DFT results

Within DFT-PBE, Tm2Zr3Pd10Sn5 [R-3m] is found to have a volume per atom of 19 Å^3/atom.
Within r2SCAN+D4, TiH2(BH4) [Pban] is found to have a volume per atom of 6 Å^3/atom.
Cr2VF6 [C2] was studied in PBE+U, where its largest site-resolved magnetic moment equals 3.12 μB, its spontaneous magnetization equals 0.48 T and its ferromagnetic stabilization energy relative to the lowest competing magnetic order equals -20 meV per magnetic atom.
GdCoAl3 [Pm-3m] was studied in DFT-r2SCAN, where its volume per atom equals 18 Å^3/atom.
Within r2SCAN+rVV10, PoTe2 [P-3m1] is found to have a computed electronic band gap of 0.6 eV.
Within r2SCAN+rVV10, Bi2Te3 [C2/m] (remark: the crystal is unstable) is found to have an energy of decomposition releasing solid tellurium of 0.20 eV per Te atom.
Within r2SCAN+rVV10, RbRuBr3 [Pm-3m] is found to have a largest site-resolved magnetic moment of 1.60 μB.
Within DFT-r2SCAN, LaAu3O3 [R-3c] is found to have a computed electronic band gap of 2.3 eV.
RbV2As2 [I4/mmm] was studied in r2SCAN+rVV10, where its largest site-resolved magnetic moment equals 1.30 μB, its spontaneous magnetization equals 0.00 T, its absolute value of the spin polarization at EF equals 0.0 % and its ferromagnetic stabilization energy relative to the lowest competing magnetic order equals -64.1 meV per magnetic atom.
Within DFT-PBE, LaTiO2N [Ima2] (without spin polarization) is found to have a formation enthalpy of -2.7 eV per atom.
Within r2SCAN+rVV10, RbAl2NbO6 [P-31m] is found to have an elastic shear modulus of 29 GPa and an elastic modulus (E) of 76 GPa.
LiAlS2 [P212121] was studied in DFT-r2SCAN, where its crystal density equals 1.99 g/cm^3, its decomposition energy (negative if stable) equals 40 meV/atom and its crystal binding energy relative to isolated atoms equals 4.20 eV per atom.
Within r2SCAN+U, La2NiCrO6 [P-1] is found to have a volume per atom of 12 Å^3/atom.
SmRuAsO [P4/nmm] was studied in DFT-r2SCAN, where its formation enthalpy equals -2.1 eV per atom.
CsCu3S4 [P6/mmm] was studied in DFT-HSE06, where its computed electronic band gap equals 0.0 eV.
Within DFT-r2SCAN, Sr2CdO3 [Pnma] is found to have a net spin moment of 0.0 μB per atom.